First-principles data

crystal	system	functional	remark	result
originally bare Cu2O(111) in which 7.3 O per nm² were replaced by 2 Cl apiece	reaction O(surface) + Cl2(g) → 2 Cl(surface) + 1/2 O2(g), 1.24 nm² surface cell	r2SCAN+rVV10	not checked against measurements; a rebuilt layer, which a real surface needn't reach	mean energy change of the reaction on going from zero to this coverage -1.40 eV
initially bare Au(100), after adsorbing 0.7 I per nm²	reaction HI(g) → I(surface) + 1/2 H2(g), 1.34 nm² cell	RPBE//r2SCAN+rVV10	r2SCAN+rVV10 missed its lab check	mean energy change of the reaction on going from zero to this coverage -0.72 eV
GeO2(110) (rutile, initially clean) + 5.6 HF(ads) per nm²	reaction HF(g) → HF(surface, split or whole), 1.07 nm² surface cell	HSE06//r2SCAN+rVV10	not checked against measurements; sensitive to the slab's thickness	mean energy change of the reaction on going from zero to this coverage -1.33 eV; average reaction energy from 3.7 per nm² to this coverage -1.08 eV
initially bare GaAs(110), after adsorbing 8.9 F per nm²	reaction HF(g) → F(surface) + 1/2 H2(g), 1.35 nm² cell	HSE06//r2SCAN+rVV10	r2SCAN+rVV10 missed its lab check on metals; a rebuilt layer, which a real surface needn't reach	mean energy change of the reaction on going from zero to this coverage -0.46 eV
O adsorbed on clean InP(110), coverage 16.3 nm⁻²	reaction H2O(g) → O(surface) + H2(g), 1.47 nm² surface cell	HSE06//r2SCAN+rVV10	r2SCAN+rVV10 missed its lab check on metals; a rebuilt layer, which a real surface needn't reach	mean energy change of the reaction on going from zero to this coverage -0.32 eV
ruthenium (10-10) surface, bare before adsorption, with 1.1 × 10¹⁴ Br atoms/cm² adsorbed	reaction 1/2 Br2(g) → Br(surface), 0.92 nm² surface cell	rev-vdW-DF2//r2SCAN+rVV10	r2SCAN+rVV10 missed its lab check; r2SCAN+rVV10's magnetism here may be an artefact	mean energy change of the reaction on going from zero to this coverage -2.50 eV
F-covered Si(111) at 11.7 F atoms/nm², starting from the clean (2×2) reconstruction with adatoms and rest atoms	reaction F(g) → F(surface), 1.53 nm² surface cell	r2SCAN+rVV10	this method missed its lab check on metals; a rebuilt layer, which a real surface needn't reach	mean energy change of the reaction on going from zero to this coverage -5.55 eV
Cl-for-NH2 exchanged GaN(10-10) at 2.0 per nm², with one NH2 on each top Ga and one H on each top N before the exchange	reaction NH2(surface) + 1/2 Cl2(g) → Cl(surface) + 1/2 N2(g) + H2(g), 0.99 nm² surface cell	RPBE//r2SCAN+rVV10	not checked against measurements	mean energy change of the reaction on going from zero to this coverage -1.19 eV